{"compound": "gas-phase dissociation iPrOH → (CH3)2COH + H", "system": "parent molecule: isopropanol", "method": "CCSD(T)//ωB97X-D3(BJ)", "remark": "not checked against measurements", "BDE at 0 K [eV]": 3.99}
{"compound": "gas-phase dissociation PH(iPr) → PH + iPr", "method": "CCSD(T)//ωB97X-D3(BJ)", "remark": "not checked against measurements", "BDE at 0 K [eV]": 2.64}
{"compound": "cleavage of the Zr(NH2)3–Cl bond in gas-phase ZrCl(NH2)3", "method": "B2GP-PLYP-D3(BJ)//ωB97X-D3(BJ)", "remark": "not checked against measurements", "BDE at 0 K [eV]": 5.27}
{"compound": "reaction SiH(NH2)2(g) → SiH(NH2)(g) + NH2(g)", "method": "CCSD(T)//ωB97X-D3(BJ)", "remark": "not checked against measurements", "BDE at 0 K [eV]": 2.73}
{"compound": "gas-phase dissociation AlH3(NCMe) → AlH3 + MeCN", "system": "NCMe: acetonitrile", "method": "CCSD(T)//ωB97X-D3(BJ)", "remark": "not checked against measurements", "BDE at 0 K [eV]": 0.86}
{"compound": "gas-phase dissociation SiH3(dmae) → SiH2(dmae) + H", "system": "dmae: 2-dimethylaminoethoxo", "method": "CCSD(T)//ωB97X-D3(BJ)", "remark": "not checked against measurements", "BDE at 0 K [eV]": 3.86}
{"compound": "cleavage of the CF3CH(CF2)OH–F bond in gas-phase (CF3)2CHOH", "system": "parent molecule: hexafluoroisopropanol", "method": "r2SCAN-D4//ωB97X-D3(BJ)", "remark": "not checked against measurements", "BDE at 0 K [eV]": 5.18}
{"compound": "the gas-phase dissociation GeBr2I2 → GeBrI2 + Br", "method": "B2GP-PLYP-D3(BJ)//ωB97X-D3(BJ)", "remark": "not checked against measurements", "BDE at 0 K [eV]": 2.97}
{"compound": "gas-phase dissociation GaMe(NH2)2 → Ga(NH2)2 + CH3", "method": "r2SCAN-D4//ωB97X-D3(BJ)", "remark": "not checked against measurements", "BDE at 0 K [eV]": 3.08}
{"compound": "cleavage of the IrOCl2–O bond in gas-phase IrO2Cl2", "method": "PBE0-D3(BJ)//ωB97X-D3(BJ)", "remark": "not checked against measurements", "BDE at 0 K [eV]": 3.10}
{"compound": "gas-phase dissociation Htriaz → (CH3)2CHNHNNC(CH3)2 + H", "system": "parent molecule: 1,3-diisopropyltriazene", "method": "ωB97M-V//ωB97X-D3(BJ)", "remark": "not checked against measurements", "BDE at 0 K [eV]": 3.24}
{"compound": "gas-phase dissociation InMe(OSiH3) → InMe + SiH3O", "method": "CCSD(T)//ωB97X-D3(BJ)", "remark": "not checked against measurements", "BDE at 0 K [eV]": 2.79}
{"compound": "gas-phase dissociation TiCpF → TiCp + F", "method": "PBE0-D3(BJ)//ωB97X-D3(BJ)", "remark": "not checked against measurements; a ground state's spin is unsure", "BDE at 0 K [eV]": 6.60}
{"compound": "gas-phase dissociation Zr(OEt) → Zr + OEt", "method": "CCSD(T)//ωB97X-D3(BJ)", "remark": "not checked against measurements; an atom's spin-orbit lowering may be too small; a structure keeps a stray imaginary mode", "BDE at 0 K [eV]": 4.95}
{"compound": "gas-phase dissociation Ti(NMe2)(OH)3 → Ti(OH)3 + NMe2", "method": "PBE0-D3(BJ)//ωB97X-D3(BJ)", "remark": "not checked against measurements", "BDE at 0 K [eV]": 2.92}
{"compound": "cleavage of the MnO2–O bond in gas-phase MnO3", "method": "PBE0-D3(BJ)//ωB97X-D3(BJ)", "remark": "not checked against measurements; the double hybrid and the other functionals disagree", "BDE at 0 K [eV]": 3.49}